Simulation summary

ωB97M-V/SMD//B3LYP-D4 gives the third transition state in the aqueous cleavage of the Si-N bond of Si(OH)3-NH2 (a cluster model of silicon nitride) by water (helped by ethylenediamine) (3 further explicit waters, etchant at 1 mol/L, associative path; at this point: Si-N breaks) a Si-N WBO (bond to leaving group) of 0.21, an IAO atomic charge at the Si centre of 1.87 e and a partial charge on the leaving nitrogen from intrinsic atomic orbital analysis of -0.80 e.
ωB97M-V/SMD//B3LYP-D4 predicts that the SiBN model cluster Si(NH$_2$)$_3$-NHBH$_2$ at the second intermediate of its silicon–nitrogen bond cleavage by H$_3$PO$_4$ in aqueous medium (3 further explicit waters, etchant at 1 mol/L, associative path; at this point: adduct) has a Si-N WBO (bond to leaving group) of 0.37, an IAO atomic charge at the Si centre of 1.77 e, a partial charge on the leaving nitrogen from intrinsic atomic orbital analysis of -0.82 e and a Wiberg bond index of the newly formed Si–O bond of 0.72.